Simulation summary

According to r2SCAN meta-GGA, CuGaRhO$_{4}$ (space group #91) has a root-mean-square displacement of Cu along one axis at 0 K of 0.048 Å, a root-mean-square displacement of Ga along one axis at 0 K of 0.036 Å, a root-mean-square displacement of Rh along one axis at 0 K of 0.030 Å and a root-mean-square displacement of O along one axis at 0 K of 0.051 Å.
At the r2SCAN meta-GGA level, Zn2InSbO6 (space group R3) shows a root-mean-square displacement of Zn along one axis at 0 K of 0.043 Å, a root-mean-square displacement of In along one axis at 0 K of 0.032 Å, a root-mean-square displacement of Sb along one axis at 0 K of 0.029 Å and a root-mean-square displacement of O along one axis at 0 K of 0.055 Å.
According to r2SCAN meta-GGA, B19 VPt (space group Pmma) has a root-mean-square displacement of V along one axis at 0 K of 0.040 Å and a root-mean-square displacement of Pt along one axis at 0 K of 0.027 Å.
According to r2SCAN meta-GGA, PrBi2O4Cl (space group P4/mmm) has a root-mean-square displacement of Pr along one axis at 0 K of 0.032 Å, a root-mean-square displacement of Bi along one axis at 0 K of 0.031 Å, a root-mean-square displacement of O along one axis at 0 K of 0.057 Å and a root-mean-square displacement of Cl along one axis at 0 K of 0.068 Å.
At the r2SCAN meta-GGA level, InIrSe$_{3}$ (space group #12) shows a root-mean-square displacement of In along one axis at 0 K of 0.041 Å, a root-mean-square displacement of Ir along one axis at 0 K of 0.029 Å and a root-mean-square displacement of Se along one axis at 0 K of 0.039 Å.
At the r²SCAN+rVV10 level, Ba$_{3}$Te$_{2}$S (space group #164) shows a root-mean-square displacement of Ba along one axis at 0 K of 0.041 Å, a root-mean-square displacement of Te along one axis at 0 K of 0.042 Å and a root-mean-square displacement of S along one axis at 0 K of 0.059 Å.
According to r²SCAN+rVV10, Ba$_{3}$SrCa$_{2}$Te$_{6}$ (space group #12) has a root-mean-square displacement of Ba along one axis at 0 K of 0.041 Å, a root-mean-square displacement of Sr along one axis at 0 K of 0.045 Å, a root-mean-square displacement of Ca along one axis at 0 K of 0.057 Å and a root-mean-square displacement of Te along one axis at 0 K of 0.042 Å.
According to r2SCAN meta-GGA, Ba$_{2}$AlH$_{7}$ (space group #15) has a root-mean-square displacement of Ba along one axis at 0 K of 0.040 Å, a root-mean-square displacement of Al along one axis at 0 K of 0.055 Å and a root-mean-square displacement of H along one axis at 0 K of 0.145 Å.
According to r²SCAN+rVV10, AgGaTeS (space group #9) has a root-mean-square displacement of Ag along one axis at 0 K of 0.054 Å, a root-mean-square displacement of Ga along one axis at 0 K of 0.046 Å, a root-mean-square displacement of Te along one axis at 0 K of 0.041 Å and a root-mean-square displacement of S along one axis at 0 K of 0.053 Å.
At the r2SCAN meta-GGA level, Ag$_{4}$Au$_{4}$In (space group #139) shows a root-mean-square displacement of Ag along one axis at 0 K of 0.042 Å, a root-mean-square displacement of Au along one axis at 0 K of 0.037 Å and a root-mean-square displacement of In along one axis at 0 K of 0.041 Å.
At the r²SCAN+rVV10 level, KCuTe (space group #194) shows a root-mean-square displacement of K along one axis at 0 K of 0.063 Å, a root-mean-square displacement of Cu along one axis at 0 K of 0.051 Å and a root-mean-square displacement of Te along one axis at 0 K of 0.041 Å.
At the r2SCAN meta-GGA level, Li$_{2}$PdGa (space group #216) shows a root-mean-square displacement of Li along one axis at 0 K of 0.088 Å, a root-mean-square displacement of Pd along one axis at 0 K of 0.042 Å and a root-mean-square displacement of Ga along one axis at 0 K of 0.046 Å.